When the elementary step SiBrN(CH3)2(ad) → N(CH3)2(ad) + SiBr(ad) on HfSi(210) terminated by Si atoms (axis order b < c < a) is calculated with rev-vdW-DF2 (remark: not checked against measurements), the ΔrE for separately adsorbed species is 0.48 eV.
We ran RPBE//rev-vdW-DF2 on the reaction Ir(MeCp)* + H* → Ir* + MeCpH* on Ir(100) (MeCpH: 1-methylcyclopentadiene) (remark: this method puts whole depositions too far uphill) and found that its ΔrE for separately adsorbed species is 1.24 eV.
We ran rev-vdW-DF2 on r2SCAN+rVV10 geometries on the reaction Ge-Ge + CH3OH → Ge-OCH3 + H-Ge of one molecule with one Ge-Ge bond in GeSe in non-crystalline form (typical homopolar bond of 2.6 Å, target Ge with 3 Se and 1 Ge neighbours, departing Ge with 2 Se and 1 Ge making 94° and 103° with the bond) (remark: the same calculation in r2SCAN+rVV10 missed its lab check on reaction energies; a learned potential made the glass; the attacked bond doesn't fully break) and found that its reaction energy relative to the gas-phase molecule and the pristine glass (negative = exothermic) is 0.99 eV.
We ran r2SCAN+rVV10//rev-vdW-DF2 on SiH3Cl* → SiH3* + Cl* on O-precovered, Si-terminated tetragonal WSi2(112) (12.9 O/nm²) (1.24 nm² surface supercell) (remark: not checked against measurements; the surface itself rearranges; it may split as it lands; may include a further rebuilding of the surface) and found that its ΔrE for separately adsorbed species is -0.47 eV.
When the reaction W(CH3)(CH)* → W(CH3)* + CH* on W(110) is calculated with RPBE//rev-vdW-DF2 (remark: this method puts whole depositions too far uphill), the ΔrE for separately adsorbed species is -0.18 eV.
When the reaction CH3C(CH2)CH2* → tmm* + H* on Al-terminated NiAl(100) (tmm: trimethylenemethane) is calculated with rev-vdW-DF2 (remark: not checked against measurements), the ΔrE for separately adsorbed species is -0.64 eV.
We ran r2SCAN+rVV10//rev-vdW-DF2 on the reaction N2H4* → NH2NH* + H* on Ru(10-15) precovered with 0.6 cymene per nm² (1.69 nm² cell, cymene: p-cymene) (remark: not checked against measurements; the search may have missed a lower arrangement of the layer) and found that its ΔrE for separately adsorbed species is -0.57 eV.
When the reaction O-AlMe(OiPr)* + OH → O-Al(OH)(OiPr)* + Me (ligand's substitution by a radical; following O-H* + AlMe2(OiPr) → O-AlMe(OiPr)* + CH4; the grafted Al is bonded to one O and one OH of the surface) on SiO2(101) surface (α-cristobalite) bearing 4.9 OH/nm² as single silanols (surface cell area 1.63 nm²) is calculated with RPBE//r2SCAN+rVV10 (remark: not checked against measurements), the E_rxn (separated products vs. separated reactants) is -1.92 eV, the reaction energy excluding product desorption (separated reactants to adsorbed products) is -1.99 eV and the energy of desorption of the gaseous product is 0.06 eV.
When the ligand transfer F* + Ga(CH3)3 → CH3* + GaF(CH3)2, which hands CH3 to a top Al atom (originally bonded to 4 F and 2 O) on amorphous AlOF (a-AlOF) (surface unit cell of 1.39 nm²) is calculated with ωB97M-V//r2SCAN+rVV10 (remark: not checked against measurements; one site of one small amorphous model; the ligand ends on another atom; the starting site has a lower form), the E(separated products) − E(most strongly bound state found) is 2.51 eV.
We ran optB88-vdW//rev-vdW-DF2 on SiH2Cl2(ads) → SiH2Cl(ads) + Cl(ads) on NbSi2(10-12) (Si termination, Si precoverage 13.7 nm⁻²) (1.53 nm² surface supercell) (remark: not checked against measurements; the surface itself rearranges; the layer has a lower arrangement that the search missed) and found that its ΔrE for separately adsorbed species is -1.09 eV.
When HCOOH* → CHOH* + O* on Cp-precovered Rh(111) (1.3 Cp/nm²) (1.57 nm² surface supercell) is calculated with r2SCAN+rVV10//rev-vdW-DF2 (remark: not checked against measurements; the slab's lower magnetic state isn't used), the ΔrE for separately adsorbed species is 0.07 eV.
When the etch step Cl(g) → Cl (on the site's own Si), with the surface's Si-Si and Si-Si (the named bond) parted, and Si-Cl formed (the first reaction of Cl• near the Si-Si back bond of (*Si)2SiCl2; once the site has reacted with 1 Cl2) on Si(111), with one Cl on each top Si atom (1.15 nm² cell) is calculated with rev-vdW-DF2//r2SCAN+rVV10 (remark: not checked against measurements; an adsorbed atom starts beneath the surface; includes the strain of a crowded layer; its electronic state is in doubt; without the halogen atom's spin-orbit coupling), the ΔE_rxn (separated reactants → product) is -2.65 eV.
We ran rev-vdW-DF2 on the bimolecular surface reaction of MoF6 and BH2 adsorbates to MoF5 and BH2F adsorbates on the (111) face of molybdenum (remark: this method puts whole depositions too far uphill) and found that its ΔrE for separately adsorbed species is -1.75 eV.
We ran RPBE//rev-vdW-DF2 on the reaction Hf(cyclo[CCHCHCHCH])Cp(NH)Cl* → Hf(cyclo[CCHCHCHCH])(NH)Cl* + (Cp)* on Hf/N-terminated HfN(100) (remark: this method puts whole depositions too far uphill) and found that its ΔrE for separately adsorbed species is -0.17 eV.
We ran rev-vdW-DF2//r2SCAN+rVV10 on the etch step (*As)2(*AsF)InF → the surface without it + InF(g) (InF leaving; once the site has reacted with 1 F2) on pristine InAs(110) surface (surface unit cell of 1.57 nm²) (remark: not checked against measurements) and found that its ΔE to the separated products is 1.65 eV and its ΔE_des of the gaseous product is 1.35 eV.
When the reaction O-H* + O-AlMe(OiPr)* → (O)2Al(OiPr)* + CH4 (later ligand exchange; following O-H* + AlMe2(OiPr) → O-AlMe(OiPr)* + CH4; the grafted Al is bonded to one O and one OH of the surface) on amorphous Ta2O5 with 4.7 OH per nm² (1.27 nm² cell) is calculated with rev-vdW-DF2//r2SCAN+rVV10 (remark: not checked against measurements; may be largely strain; one patch of a glass that a learned potential made), the E_rxn to fully separated products is -0.35 eV, the pre-desorption reaction energy (to adsorbed products) is -0.52 eV and the energy of desorption of the gaseous product is 0.17 eV.
When the etch step F(g) → F (on its neighbour Si), with the surface's Si-Si parted (the first reaction of F• near the Ge-Si back bond of (*Ge)(*Si)(*SiF)GeF) on Si0.5Ge0.5(100)-(2×1), with one F on each dimer atom (near the site: one Si atom starts bonded to Si at 2.34, Si at 2.37, Si at 2.37, Ge at 2.40 Å, 1.22 nm² cell) is calculated with rev-vdW-DF2//r2SCAN+rVV10 (remark: not checked against measurements; one random arrangement of the alloy), the ΔE_rxn (separated reactants → product) is -3.57 eV.
We ran rev-vdW-DF2 on dissociation of adsorbed Cu(CH3C(CH2)CH3) into adsorbed Cu and adsorbed CH3C(CH2)CH3 on Al/Cu-terminated θ-CuAl2(101) (remark: this method puts whole depositions too far uphill) and found that its ΔrE for separately adsorbed species is 0.17 eV.
We ran optB88-vdW//rev-vdW-DF2 on transfer of CH2CHCH2 from adsorbed Co(CH2CHCH2) to the Co/Si-terminated CoSi2(110) surface, leaving Co* (remark: this method puts whole depositions too far uphill) and found that its ΔrE for separately adsorbed species is -0.37 eV.
We ran RPBE//r2SCAN+rVV10 on the etch step (*N)(*O)2Si(NH2) + HF(g) → (*O)2SiF(NH2) + *NH (HF breaking the Si-N back bond, with a neighbouring group of the surface as the proton's relay) on amorphous Si2N2O with 1.7 NH2, 3.4 OH and 3.4 NH per nm² (at the Si that starts bonded to O at 1.63, O at 1.64, N at 1.71 and N at 1.72 Å, whose 1.72 Å bond breaks, 1.18 nm² cell) (remark: not checked against measurements; its edge-sharing tetrahedra may be unusually reactive; one patch of a glass that a learned potential made; one site of one small amorphous model; the surface is metastable, as it has a lower form) and found that its ΔE (separated reactants → product) is -0.08 eV.
We ran r2SCAN+rVV10 on the reaction SiH2Cl* → SiH2* + Cl* (further dissociation; following SiH2Cl2 → SiH2Cl* + Cl*; the grafted Si is bonded to one Pt of the surface) on clean (111) surface of Pt (surface cell area 1.07 nm²) (remark: not checked against measurements; its electronic state is in doubt) and found that its energy of reaction is 0.06 eV and its reaction energy into the product at the optimal site identified is -0.05 eV.
We ran r2SCAN+rVV10 on the reaction OMe* → H2C=O* + H* (ligand's decomposition on a metal; following MeOH → OMe* + H) on clean (110) surface of Ta (surface cell area 1.23 nm²) (remark: not checked against measurements) and found that its energy of reaction is -0.41 eV and its reaction energy into the product at the optimal site identified is -0.76 eV.
We ran rev-vdW-DF2 on I elimination from adsorbed SiH2I to adsorbed SiH2 on Si-terminated ZrSi2(021) (lattice axes c < a < b) (remark: not checked against measurements; a pose with a barely broken bond is lower) and found that its ΔrE for separately adsorbed species is -0.81 eV.
When the reaction Al(CH3)2BrCl* → Al(CH3)2Cl* + Br* on Al-terminated D023-ZrAl3(110) is calculated with optB88-vdW//rev-vdW-DF2 (remark: this method puts whole depositions too far uphill), the ΔrE for separately adsorbed species is -0.34 eV.
We ran r2SCAN on r2SCAN+rVV10 geometries on the reaction Ti-O + HF → Ti-F + H-O of one molecule with one Ti-O bond in SrTiO3 in non-crystalline form (lowest obtained in a survey of bonds of the same type) (remark: the same calculation in r2SCAN+rVV10 missed its lab check on reaction energies; a learned potential made the glass; the search is unsure in glasses with a metal; the attacked bond doesn't fully break) and found that its reaction energy relative to the gas-phase molecule and the pristine glass (negative = exothermic) is -2.07 eV.
We ran r2SCAN+rVV10 on the etch step *OH + *OH → *O + H2O(g) (H2O forming from OH and a neighbouring OH; once the site has reacted with 2 HF) on pristine NiO(100) surface (surface unit cell of 1.38 nm²) (remark: not checked against measurements; no Hubbard U; other bonds change too; the initial surface may have a lower form; the reference surface relaxed to a lower form) and found that its E_rxn to the separated products, best site found is 1.05 eV.
When bond cleavage in Ta(CH3)* yielding Ta(CH2)* + H* on ε-TaN(10-11) terminated by N atoms is calculated with RPBE//rev-vdW-DF2 (remark: this method puts whole depositions too far uphill), the ΔrE for separately adsorbed species is -0.22 eV.
We ran rev-vdW-DF2 on the reaction Al(C2H5)(hfac)* → Al(hfac)* + C2H5* on Al/Cu-terminated η2-CuAl(001) (axes b < c < a) (hfac: hexafluoroacetylacetonate) (remark: this method puts whole depositions too far uphill) and found that its ΔrE for separately adsorbed species is 0.56 eV.
When CHCHCHCHCH* dissociation to CHCHCHCH* + CH* on Ni2Al3(10-11)-Al is calculated with rev-vdW-DF2 (remark: not checked against measurements), the ΔrE for separately adsorbed species is -0.60 eV.
We ran RPBE//rev-vdW-DF2 on Co(N,N,N',N'-tetramethylethylenediamine)(C2H5)Cl* + H* → Co(N,N,N',N'-tetramethylethylenediamine)Cl* + C2H6* on Co(0001) (tmeda: tetramethylethylenediamine) (remark: this method puts whole depositions too far uphill; a pose with a barely broken bond is lower) and found that its ΔrE for separately adsorbed species is -1.01 eV.
We ran rev-vdW-DF2 on the elementary step RhCl2* → RhCl* + Cl* on RhAl(110) (Al/Rh termination, I precoverage 4.9 nm⁻²) (1.01 nm² surface supercell) (remark: this method puts whole depositions too far uphill) and found that its ΔrE for separately adsorbed species is -0.45 eV.
When the elementary step SiCl2N(C(CH3)(NCH(CH3)2))(CH(CH3)2)(ads) → SiClN(C(CH3)(NCH(CH3)2))(CH(CH3)2)(ads) + Cl(ads) on NiSi(010) with Ni/Si termination, indexed with axes b < a < c is calculated with RPBE//rev-vdW-DF2 (remark: not checked against measurements; may include a sideways shift of the top layer, which this method favours), the ΔrE for separately adsorbed species is -0.68 eV.